Simulation summary

## layer of O adatoms on the (0001) surface of Ru, lateral cell area: 1.02 nm²
harmonic free energies on RPBE//rev-vdW-DF2 results
remark: rough, and ignores reactions
equilibrium θ under O$_{2}$ (10 Pa, 300 °C): 13.8 per nm²
equilibrium θ under O$_{2}$ (10 Pa, 400 °C): 13.8 per nm²